Calculated properties

| crystal | symmetry | case | theory | remark | result |
|---|---|---|---|---|---|
| Hf2Si2O5N2 glass | - | one H2 molecule, most favorable site in one cell, center to nearest glass atom 2.58 Å before insertion, shortest contact after insertion 2.39 Å for H–O | rev-vdW-DF2 on r2SCAN+rVV10 geometries | not checked against measurements; a learned potential made the glass | solution energy E_sol (gas-phase reference, negative = bound) 0.03 eV |
| CuPd | Pm-3m, cubic | under uniaxial tension along [111], all other stress components relaxed | r²SCAN | - | lowest vibrational frequency of a small supercell strained 5% in tension (rigid translations removed, imaginary shown as negative) 0.94 THz; lowest vibrational frequency of a small supercell strained 7.5% in tension (rigid translations removed, imaginary shown as negative) 0.35 THz |
| substrate-free TiO2 film (tetragonal rutile, P42/mnm) with (110) orientation and 6 layers of cations | - | 2×1, no adsorbates, 1 Ba_Ti + 1 V_O / 38 Å², dopants mid-film | one-shot HSE06 on r2SCAN+rVV10 orbitals and geometries | not checked against measurements; one-shot gaps come out too wide in this compound; the k-mesh can miss a band edge | χ (face with higher E_vac) 5.09 eV; electron affinity χ at the face with the lower vacuum level 4.43 eV; calculated band-gap energy (counting any surface states) 3.37 eV |
| hydroxylated bixbyite Y2O3(111) (3.1 bridging OH per nm²) with adsorbed SF6 | - | coverage 0.52 per nm², reacted: split into SF3 (unbound) and 3 × F (on Y), 3 S-F bonds opened | rev-vdW-DF2//r2SCAN+rVV10 | not checked against measurements; other products may be lower | reactive adsorption energy from the gas (negative if exothermic) -1.27 eV |